Relaxed structures from a DFT study of the aqueous oxidation of the Si-H bond of SiH-H on an edge of a ten-atom cage cut from silicon and capped with H, as on a (100) face (a cluster model of silicon) by H2SO5; 3 further explicit waters, its parts already together, one-step oxidation

They can include metastable forms and fragments. Learned potentials proposed many of the starting structures.

The reactants' complex (24 H, 8 O, 1 S and 10 Si atoms, singlet), relaxed in B3LYP-D4 in a continuum of water:
43
pbc="F F F"
Si 1.113 -2.011 -1.714
Si -0.591 -0.574 -2.448
Si 0.182 0.731 -4.24
Si 2.016 2.018 -3.537
Si 3.724 0.541 -2.894
Si 2.998 -0.765 -1.083
Si 2.476 0.7 0.675
Si 0.651 2.048 0.071
Si -1.223 0.869 -0.708
Si 1.386 3.376 -1.725
H 0.301 4.3 -2.159
O -1.034 0.872 3.669
O -0.511 -0.124 2.774
S -0.042 -1.483 3.599
O -1.224 -1.91 4.354
O 0.272 -2.324 2.457
O 1.07 -1.115 4.442
O -3.61 0.593 2.751
O -2.118 -2.977 0.939
O -3.412 -1.994 2.899
H 0.629 -2.826 -0.567
H 1.483 -2.948 -2.813
H -1.772 -1.377 -2.883
H -0.915 1.617 -4.719
H 0.59 -0.144 -5.374
H 2.489 2.873 -4.664
H 4.94 1.305 -2.498
H 4.088 -0.328 -4.048
H 4.092 -1.687 -0.66
H 3.645 1.599 0.898
H 2.239 -0.049 1.932
H 0.264 2.93 1.21
H -1.903 0.106 0.369
H -2.199 1.863 -1.239
H 2.548 4.208 -1.304
H -1.997 0.846 3.427
H -2.189 -2.489 0.103
H -3.665 0.958 1.852
H -4.351 0.988 3.241
H -1.206 -2.809 1.259
H -2.997 -2.372 2.027
H -3.586 -1.002 2.768
H -2.652 -2.029 3.561

The products' complex (24 H, 8 O, 1 S and 10 Si atoms, singlet), relaxed in B3LYP-D4 in a continuum of water:
43
pbc="F F F"
Si -2.983 1.04 3.369
Si -0.984 2.144 3.912
Si -0.406 3.569 2.142
Si -0.104 2.32 0.176
Si -2.067 1.15 -0.36
Si -2.678 -0.244 1.428
Si -0.994 -1.823 1.852
Si 1.031 -0.721 2.286
Si 0.743 0.584 4.221
Si 1.593 0.748 0.546
H 1.07 0.723 -2.52
O 0.597 1.04 -3.317
O 3.078 -1.257 -2.589
S 2.601 -1.411 -1.221
O 1.749 -0.06 -0.963
O 1.639 -2.496 -1.057
O 3.651 -1.407 -0.219
O -0.854 -2.528 -2.242
O -0.259 -1.17 -4.318
O 1.988 -2.256 -4.901
H -3.395 0.154 4.493
H -4.062 2.044 3.155
H -1.165 2.943 5.159
H 0.847 4.307 2.46
H -1.486 4.569 1.914
H 0.3 3.218 -0.942
H -3.164 2.118 -0.638
H -1.851 0.332 -1.583
H -3.947 -0.951 1.089
H -0.856 -2.759 0.706
H -1.367 -2.62 3.054
H 2.127 -1.704 2.513
H 0.416 -0.317 5.361
H 2.009 1.297 4.548
H 2.898 1.402 0.82
H 1.276 1.461 -3.867
H 0.052 -0.258 -3.967
H 0 -2.521 -1.747
H -1.491 -2.082 -1.663
H -0.567 -1.701 -3.487
H 0.599 -1.643 -4.63
H 2.45 -2.009 -4.066
H 1.966 -3.226 -4.911

The products' complex (24 H, 8 O, 1 S and 10 Si atoms, singlet), relaxed in B3LYP-D4 in a continuum of water:
43
pbc="F F F"
Si -3.041 1.133 3.282
Si -1.326 2.717 3.526
Si -1.345 4.169 1.683
Si -1.02 2.941 -0.291
Si -2.7 1.319 -0.535
Si -2.695 -0.114 1.324
Si -0.628 -1.22 1.441
Si 1.101 0.35 1.67
Si 0.747 1.622 3.614
Si 1.011 1.783 -0.183
H 0.09 -3.286 -2.245
O 0.824 -3.987 -2.104
O 3.043 1.168 -2.943
S 2.215 0.136 -2.349
O 0.996 0.875 -1.635
O 1.541 -0.714 -3.335
O 2.897 -0.62 -1.3
O -0.802 -2.083 -2.699
O 2.278 -3.072 -0.217
O 2.382 -3.289 -4.027
H -3.055 0.223 4.461
H -4.359 1.824 3.22
H -1.53 3.501 4.778
H -0.27 5.189 1.822
H -2.65 4.88 1.601
H -0.99 3.845 -1.477
H -4.027 1.983 -0.665
H -2.454 0.533 -1.776
H -3.786 -1.121 1.171
H -0.435 -2.015 0.201
H -0.616 -2.155 2.6
H 2.425 -0.324 1.755
H 0.789 0.716 4.795
H 1.839 2.623 3.766
H 2.193 2.681 -0.242
H 1.441 -3.847 -2.911
H 1.385 -3.667 -1.297
H -0.083 -1.45 -2.923
H -1.298 -1.665 -1.978
H 3.12 -3.55 -0.164
H 2.507 -2.177 -0.564
H 2.103 -3.521 -4.926
H 2.183 -2.332 -3.927
